Compound, Symmetry, Method, Result
Ir4WTi5, #123, r2SCAN, lightness (L*) 77; redness (a*) 0.00; color parameter b* 2; chroma (C*ab) 2
PtSi, #166, r2SCAN, bulk modulus B 172 GPa
Rh5Hf2As, #55, r2SCAN, magnitude of e²qQ/h at the As site 68.2 MHz; highest NQR transition frequency for As 34.8 MHz
ZrAg2TeO6, #225, r2SCAN, formation energy -1.6 eV per atom